When [Ti(C2O4)(OH)2(H2O)2](aq) (distorted octahedral, singlet, ligand bound by 2 carboxyl O; ligand, in any protonation state: oxalate) is calculated with ωB97M-V/SMD//B3LYP-D4 with no outer waters, the E_HOMO is -10.193 eV, the energy of the lowest unoccupied molecular orbital (which may be diffuse) is -0.048 eV, the implicit solvation energy is -218.6 kJ/mol and the magnitude of the dipole moment is 19.65 D.
We ran r2SCAN+rVV10 on two-layer ZrSe2 with antiparallel alignment and atomic planes ordered AbC AcB from bottom to top (4 GPa pressure applied perpendicular to the layers, first letter is the lowest site, anion sites in capitals) (remark: not checked against measurements) and found that its Γ-point valence band edge referenced to the upper vacuum level is -5.927 eV, its projected weight of the highest-energy valence band state on layer 1 from the bottom is 66 %, its projected weight of the highest-energy valence band state on layer 2 from the bottom is 34 %, its E_CBM at M w.r.t. the vacuum above the top surface is -5.127 eV, its CBM weight on layer 1 from the bottom is 15 % and its CBM weight on layer 2 from the bottom is 85 %.
When an F atom (bonded to Si of the surface) of reacted HF (split into F (on Si) and H (on Si)) on bare Si(100), with buckled dimers (p(2×2)) (coverage 0.85 per nm²) is calculated with r2SCAN on r2SCAN+rVV10 geometries (remark: other products may be lower), the ground-state Bader charge of F is -0.86 e, the final-state partial charge on F from Bader analysis, including the charge of the core hole is -0.06 e and the number of electrons gained by the adsorbate on core-hole formation from Bader analysis, which overestimates the charge transfer is 0.20.
We ran DFT (r2SCAN) on an O atom (bonded to 1 In, 1 Ga and 1 Zn; 2.68 Å from the defect) at an O vacancy holding two H (charge 0; as two H on metals; the missing O was bonded to 2 In and 1 Zn; nearest metals In at 2.1 Å, In at 2.5 Å, Zn at 2.5 Å, Zn at 2.6 Å and Zn at 3.7 Å) in InGaZnO4 (amorphous, low density, 4.75 g/cm³) (remark: not checked against measurements; a learned potential made the glass; with the core hole its sign may differ) and found that its O 1s BE shift (initial state only) vs. mean O BE of the defect-free film is 0.32 eV and its O 1s binding energy shift in the initial-state approximation, relative to the same atom without the defect is 0.60 eV.
When Mn at the Σ7 (111) twist grain boundary in fcc Cu (solute in place of Cu, solute density per area 0.86 nm⁻²) is calculated with DFT (PBEsol) (remark: the solute changed the boundary's structure), the μ(Mn solute) is 3.51 μ_B.
We ran rev-vdW-DF2//r2SCAN+rVV10 on MoO2Br2 adsorbed on amorphous Al2O3 with 7.2 OH per nm² (1.11 nm² cell) (remark: not checked against measurements; includes a surface proton's move; one patch of a glass that a learned potential made; the slab has a lower form) and found that its adsorption energy for molecular (undissociated) adsorption, negative if favourable is -1.42 eV.
We ran DFT (r2SCAN) on an In atom (neighbours O at 2.03, 2.11, 2.14, 2.20 and 2.36 Å; nearest metal Ga at 3.15 Å; 2.75 Å from the defect) at an O vacancy (charge +1; the missing O was bonded to 3 In; nearest metals In at 2.0 Å, In at 2.2 Å, In at 2.8 Å, Ga at 3.3 Å and Ga at 3.9 Å) in a-InGaZnO (In:Ga:Zn = 1:2:1) (remark: a learned potential made the glass; this form is never the stable one in HSE06) and found that its l = 0 component of the spin population in the atom's PAW augmentation sphere is 0.004 electrons, its p contribution to the atom's net spin in its projector augmented-wave (PAW) sphere is 0.000 electrons and its n_d↑ − n_d↓ in the atom's PAW sphere is 0.000 electrons.
When NH2⁻ loss from IrCl3(NH2)⁻ to form IrCl3 in the gas phase is calculated with ωB97M-V//ωB97X-D3(BJ) (remark: not checked against measurements; a ground state's spin is unsure), the D(0 K) is 5.83 eV.